DFT results

When a vanadium interstitial in Si (charge +1, spin 2, about D2d symmetry, nucleus: Si with 4 Si at 2.33 to 2.35 Å, 4.81 Å from the atom with the most spin, mean of 4 alike) is calculated with PBEsol on HSE06 geometries (remark: the ground state is unsure; not a gapped ground state in this method; the isotropic part lacks core polarization), the A_iso(²⁹Si) is -4.74 MHz and the axial component b of the ²⁹Si hyperfine tensor (A∥ = a + 2b) is -0.55 MHz.